Calculated properties

We ran DFT (r2SCAN) on orthorhombic NaLiB$_4$O$_7$ (Fdd2, orthorhombic) and found that its mass density is 2.57 g/cm3, its energy above the convex hull of competing phases is -10 meV per atom and its atomization energy per atom is 6.21 eV per atom. Experimentally, it has a density of 2.563 g/cm³ (calculated from X-ray cell, X-ray diffraction).
When a (101)-oriented tetragonal MnPdGa$_4$ surface (I4/mmm, tetragonal) is calculated with DFT (r2SCAN), the surface energy σ is 1.01 J/m².
We ran r2SCAN+rVV10 on triclinic YWSbO$_7$ (P-1, triclinic) and found that its formation energy per atom is -2.55 eV per atom.
We ran DFT (r2SCAN) on W2FeB2 (P4/mbm) and found that its shear modulus G is 199 GPa and its Young's modulus E is 493 GPa.
We ran DFT (r2SCAN) on LaRhB (Cmmm) and found that its formation energy per atom is -0.70 eV per atom.
We ran r2SCAN+rVV10 on monoclinic MnSb$_2$Se$_5$ (P2$_1$/m, monoclinic) and found that its net spin moment is 0.38 μ_B/atom.
When tetragonal Ti$_3$Rh$_2$ (I4/mmm, tetragonal) is calculated with DFT (r2SCAN), the bulk modulus K is 182 GPa.
When rhombohedral YFe$_2$OsB$_2$ (R-3m, rhombohedral) is calculated with DFT (r2SCAN), the maximum magnetic moment on an individual atom is 2.20 μ_B, the net magnetization is 0.00 T, the absolute spin polarisation at the Fermi level is 0.00 % and the energy by which FM order is favored over the best competing order is -34 meV per magnetic atom.
We ran DFT (r2SCAN) on BaAu (Fm-3m) and found that its mass density is 7.54 g/cm3, its atomization energy per atom is 3.49 eV per atom and its density of states at the Fermi energy is 0.637 per eV per atom.
We ran r2SCAN+rVV10 on trigonal GeSbSe (P-3m1, trigonal) and found that its bulk modulus K is 26 GPa.
When ScGaAl2O6 (R3) is calculated with DFT (r2SCAN), the formation energy per atom is -3.09 eV per atom.
We ran r2SCAN+rVV10 on cubic Zn$_{11}$P$_6$S$_2$ (I-43m, cubic) and found that its formation energy per atom is -0.36 eV per atom.
We ran DFT (r2SCAN) on MnFe4B2P (I4/mcm) and found that its bulk modulus K is 193 GPa.
We ran DFT (r2SCAN) on In3C (P21/m) and found that its net spin moment is 0.00 μ_B/atom.
When rhombohedral ZnBeSiO$_4$ (R3, rhombohedral) is calculated with hybrid DFT (HSE06), the net spin moment is 0.00 μ_B/atom.
We ran DFT (r2SCAN) on orthorhombic Ca$_2$SnSiTe$_6$ (Pnma, orthorhombic) and found that its mass density is 4.50 g/cm3, its energy above the convex hull of competing phases is 143 meV per atom and its atomization energy per atom is 3.29 eV per atom.
When NbCoB (Pmma) is calculated with DFT (r2SCAN) (remark: the magnetic order is undecided), the maximum magnetic moment on an individual atom is 1.31 μ_B, the net magnetization is 0.00 T, the absolute spin polarisation at the Fermi level is 0.00 % and the energy by which FM order is favored over the best competing order is -1 meV per magnetic atom.
We ran r2SCAN+rVV10 on a (011)-oriented monoclinic LiGaBr$_4$ surface (P2$_1$/c, monoclinic) and found that its surface energy σ is 0.12 J/m².
When a (10-11)-oriented trigonal La$_2$MoO$_6$ surface (P-3m1, trigonal) is calculated with DFT (r2SCAN), the VBM depth below vacuum is 6.51 eV.
We ran r2SCAN+U on monoclinic Fe$_2$F$_5$ (C2/c, monoclinic) and found that its mass density is 3.71 g/cm3 and its energy above the convex hull of competing phases is 38 meV per atom.
When monoclinic TiV$_2$O$_6$ (C2/m, monoclinic) is calculated with r2SCAN+U, the formation energy per atom is -2.74 eV per atom.
When ScAuSi (F-43m) is calculated with hybrid DFT (HSE06), the calculated band gap is 0.62 eV.
When Zn2ZrS4 (Pm) is calculated with r2SCAN+rVV10, the net spin moment is 0.00 μ_B/atom.
We ran diffusion Monte Carlo on cohesion (with LDA's fixed nodes, against r2SCAN) on monoclinic BaSi(PO$_4$)$_2$ (C2/m, monoclinic) and found that its DMC correction to the cohesive energy is -0.01 eV per atom.